Simulation summary

hexagonal La2O3 in P-3m1, Zr on La's site next to a vacancy of O, charge +3, on the O site with 4 La at 2.37 to 2.45 Å, atom: Zr with 6 O at 2.14 to 2.18 Å, part of the defect / HSE06 ΔSCF on r2SCAN geometries (remark: such values missed their lab check, which had only other elements) / Zr 3d core-level shift with respect to Zr_La in the +1 charge state: 0.05 eV
orthorhombic Hf0.5Zr0.5O2 between W(001) electrodes with 6.0 more O per nm², Zr atom (bonded to 6 O at 2.03 to 2.25 Å and 1 F at 2.09 Å; bonded to the added F; 3.2 Å into the orthorhombic Hf0.5Zr0.5O2 from the electrode's outer plane that the polarization points towards) at interstitial F (2.5 Å into the orthorhombic Hf0.5Zr0.5O2 from the electrode's outer plane that the polarization points towards) in a stack / LAK ΔSCF on r2SCAN geometries (remark: atoms' shifts narrowly missed their lab check; one small model of the interface; the stack has a lower, rebuilt form; includes a wider rearrangement of the stack; without the defect, a final state screened by an electron from the metal, up to 1 eV under the poorly screened one; a final state screened by an electron from the metal, up to 1 eV under the poorly screened one) / ΔEB(Zr 3d) relative to the same atom in the defect-free system: 0.18 eV
(100)-oriented orthorhombic Hf₀.₅Zr₀.₅O₂ on amorphous SiO₂, Zr atom (bonded to 6 O at 1.99 to 2.26 Å; 2.1 Å from the defect's centre; 4.1 Å into the orthorhombic Hf0.5Zr0.5O2 from the interface) at an O vacancy (charge 0; 5.9 Å into the orthorhombic Hf0.5Zr0.5O2 from the interface) in a stack / r2SCAN ΔSCF on HSE06 geometries (remark: atoms' shifts narrowly missed their lab check; one small model of the interface; the alloy is an ordered stand-in) / zirconium 3d binding-energy shift relative to the mean line inside defect-free orthorhombic Hf₀.₅Zr₀.₅O₂: -0.83 eV